Simulation summary

- germanium-III: DFT-HSE06 (remark: doubtful: the step to a band edge, which was taken from another method's bands, may not hold here) calculated direct band gap 0.749 eV
- RuCoAl₂ [P4/mmm]: PET-OMat-S (machine-learned potential) average volume per atom 12.7 Å^3/atom
- GaP [R-3m]: PBE+SOC energy difference ΔE with respect to the zincblende phase 125.7 meV per atom
- MoS2, sheet: HSE06@PBE CBM depth below vacuum 3.93 eV
- BeZnSnGeP₄ [I4̄]: DFT-PBEsol directionally averaged hole effective mass (harmonic mean) 0.218 m₀
- ZnSnO2 [P4/nmm]: rVV10 formation energy -1.33 eV per atom
- Mg₃ZnSi₄N₈ [P1]: DFT-PBEsol average volume per atom 10.6 Å^3/atom
- LaSc₂AlN₄ [P2/m], on the lattice of YSc2AlN4: DFT-PBE bulk modulus B 233 GPa